Simulation summary

gas-phase reaction Ru(allyl)2(cod) → Ru(allyl)2 + cod, cod: 1,5-cyclooctadiene by a collision-limit estimate on CCSD(T)//PBE0-D3(BJ) (remark: not checked against measurements; a ground state's spin is unsure) -> maximum possible log10 k∞ at 200 °C, k∞ in s⁻¹ -6.7, maximum possible log10 k∞ at 300 °C, k∞ in s⁻¹ -1.8, maximum possible log10 k∞ at 400 °C, k∞ in s⁻¹ 1.6
4H-SiC, B–H complex (B_{Si}–H_{i}), 4H polytype, charge 0, on the Si site with 4 C at 1.89 to 1.90 Å, atom: C with 1 B at 1.65 Å and 3 Si at 1.90 to 1.92 Å, 1.6 Å from the defect by r2SCAN ΔSCF (remark: such values missed their lab check) -> ΔEB(C 1s) relative to the same site in the perfect lattice 0.15 eV, C 1s binding energy minus its site-averaged value in the defect-free lattice 0.18 eV, initial-state C 1s binding-energy shift with respect to the corresponding site in the pristine crystal 0.18 eV, screening contribution to the C 1s binding-energy shift with respect to the corresponding site in the pristine crystal -0.03 eV
surface of dried amorphous SiO2, with exposed Si atoms under strain and 1.4 free OH per square nanometre, surface O atom (bonded to H and Si; donating an H bond to O; 2.5 Å below the adsorbate-free surface's top heavy atom) beside reacted acetic acid (split into C2H3O2 (on Si) and H (on O)), at a coverage of 0.69/nm² by r2SCAN ΔSCF on r2SCAN+rVV10 geometries (remark: its lab check passed, but had no case like this; one small patch, and a learned potential made the glass; the surface is metastable, as it has a lower form; other products may be lower) -> O 1s core-level binding energy (CLBE, from the surface's pre-adsorption vacuum level, aligned to one measured peak) 537.84 eV, XPS chemical shift of O 1s from the substrate component -0.32 eV, initial-state contribution to the O 1s core-level shift relative to the substrate peak -0.47 eV, core-hole screening contribution to the O 1s BE shift relative to the substrate signal 0.15 eV
antipolar orthorhombic Hf0.5Zr0.5O2 (Pbca) with 3.12 cat.% Y, 3.12 cat.% Ga and charge-compensating oxygen vacancies (1.56% of O sites), fully relaxed, single Hf15Zr15YGaO63 SQS by r2SCAN+rVV10 -> mean Bader charge on Y atoms 2.25 e, mean Bader charge on Hf atoms 2.73 e, mean Bader charge on Zr atoms 2.68 e, mean Bader charge on Ga atoms 2.00 e, mean Bader charge on O atoms -1.36 e
native copper oxide modeled as Cu2O(100) with 5.6 bridging OH nm⁻², tetrakis(tert-butoxo)hafnium adsorbed, lateral cell area: 1.43 nm² by r2SCAN+rVV10 (remark: not checked against measurements; crowded by its periodic images; includes a rearrangement of the surface) -> E_ads of the molecule (negative = bound) -1.46 eV
reaction Sc(cyclo[CCHCHCHCH])* → Sc* + cyclo[CCHCHCHCH]* on Al/Sc-terminated Al3Sc(111) precovered with 13.8 Al per nm², simulation cell of 1.16 nm² in the surface plane by harmonic transition-state theory on RPBE//rev-vdW-DF2 (remark: the surface itself rearranges; DFT didn't follow the whole path) -> log10 of the rate constant of the forward reaction in s⁻¹ at 200 °C -15.4, log10 of the rate constant of the forward reaction in s⁻¹ at 300 °C -10.5, log10 of the rate constant of the forward reaction in s⁻¹ at 400 °C -7.0
Al at the Cu(111)/TiN(111) coincidence interface with N-terminated TiN, on the most strongly compressed Cu site, 0.66 nm²/solute, 4:3 matched surface cells, rotated 30°, TiN strained by -2.4%/-2.4% by DFT-r2SCAN (remark: not checked against measurements; an idealized interface, with no sites tried inside the TiN) -> E_seg vs. substitutional solute in bulk Cu (E_seg < 0: segregation favored) -0.12 eV
amorphous In-Ga-Zn-O (In:Ga:Zn = 2:1:1), O atom (bonded to 3 In and 1 Ga; 3.88 Å from the defect) at an O vacancy (charge +2; the missing O was bonded to 3 In and 1 Zn; nearest metals In at 2.2 Å, In at 2.2 Å, In at 2.4 Å, Zn at 2.9 Å and In at 3.6 Å) by DFT-r2SCAN (remark: not checked against measurements; a learned potential made the glass; includes a lasting rearrangement of the glass; without the cell's charged background, about 0.2 eV higher per unit of positive charge; with the core hole its sign may differ) -> initial-state O 1s core-level binding energy shift relative to the O average in the defect-free film -0.02 eV, initial-state O 1s core-level shift (CLS) from the same atom's binding energy in the pristine structure 0.20 eV